At the r²SCAN+U level, K3Mn2F7 in I4/mmm, no. 139 shows a manganese electric field gradient (Vzz) of -0.67 ×10²¹ V/m², an asymmetry parameter of the electric field gradient at Mn of 0.00, a Mn NQCC (absolute value) of 5.33 MHz and a frequency of the uppermost Mn NQR line of 1.60 MHz.